{"formula": "tetragonal yttrium tetraboride (100)/trigonal CaO2H2(0001) interface", "xc": "r2SCAN+rVV10", "remark": "this method failed a lab check: work of separation", "W_sep [J/m^2]": 1.37}
{"formula": "Fm-3m NaCl(100) on Pnma SrZrO3(001), fit 3", "xc": "r2SCAN+rVV10 with HSE06 band edges", "valence band lineup (NaCl measured from SrZrO3) [eV]": -1.73, "conduction band lineup (NaCl measured from SrZrO3) [eV]": -0.343}
{"formula": "hafnium oxide (001) (tetragonal zirconia structure)–nickel(111) interface", "xc": "r2SCAN+rVV10 with HSE06 band edges", "electron Schottky barrier [eV]": 2.00, "experimental value": "Ni on HfO2: Schottky barrier for electrons 3.4 eV (ALD film on (100) Si, internal photoemission)"}
{"formula": "Na2Cd3F8", "sg": "R-3m", "xc": "a fit to the RPA's screening (on r2SCAN's bands)", "inverse range of the dielectric screening [Å⁻¹]": 1.37}